Simulation summary

cubic Co1 S1 Se1 [P213] by r2SCAN → Fermi-level DOS projected onto Co 3d orbitals (per eV per Co atom) 0.40, Fermi-level DOS projected onto Se 4p orbitals (per eV per Se atom) 0.28, Fermi-level DOS projected onto S 3p orbitals (per eV per S atom) 0.15